Crystal & Case & Theory & Remark & D_0 [eV] \\
\hline
gas-phase dissociation MoF5(NHMe) → MoF5 + NHMe & - & B2GP-PLYP-D3(BJ)//ωB97X-D3(BJ) & not checked against measurements & 2.42 \\
vapor-phase BF(NH$_{2}$)$_{2}$ splitting into neutral BF(NH$_{2}$) and NH$_{2}$ fragments & - & CCSD(T)//ωB97X-D3(BJ) & not checked against measurements & 5.54 \\
the gas-phase dissociation SnClI → SnI + Cl & - & CCSD(T)//ωB97X-D3(BJ) & not checked against measurements & 3.78 \\
removal of one hydrogen atom from an isolated C$_{2}$H$_{5}$Cl molecule to leave CH$_{3}$CHCl & parent molecule: chloroethane & CCSD(T)//ωB97X-D3(BJ) & not checked against measurements & 4.12 \\
fragmentation of WO into tungsten and oxygen atoms in the vapor phase & - & B2GP-PLYP-D3(BJ)//ωB97X-D3(BJ) & not checked against measurements; includes a large, rough spin-orbit shift; a ground state's spin is unsure & 7.63 \\
removal of one oxygen atom from an isolated W(O)H molecule to leave WH & - & r²SCAN-D4//ωB97X-D3(BJ) & not checked against measurements & 7.22 \\
removal of one chlorine atom from an isolated SbFCl$_{2}$ molecule to leave SbFCl & - & PBE0-D3(BJ)//ωB97X-D3(BJ) & not checked against measurements & 3.48 \\
removal of one oxygen atom from an isolated SnOI$_{2}$ molecule to leave SnI$_{2}$ & - & PBE0-D3(BJ)//ωB97X-D3(BJ) & not checked against measurements & 2.43 \\
the gas-phase dissociation IrOCl → IrO + Cl & - & CCSD(T)//ωB97X-D3(BJ) & not checked against measurements; some of this molecule's thresholds have a large triples correction; spin-contaminated; a ground state's spin is unsure & 4.32 \\
the gas-phase dissociation SnH2(NH3) → SnH(NH3) + H & - & B2GP-PLYP-D3(BJ)//ωB97X-D3(BJ) & not checked against measurements & 2.67 \\
removal of one oxygen atom from an isolated CF$_{3}$O molecule to leave CF$_{3}$ & parent molecule: trifluoromethoxy radical & PBE0-D3(BJ)//ωB97X-D3(BJ) & not checked against measurements & 4.17 \\
removal of one chlorine atom from an isolated GeCl$_{2}$(CO) molecule to leave GeCl(CO) & - & B2GP-PLYP-D3(BJ)//ωB97X-D3(BJ) & not checked against measurements & 3.77 \\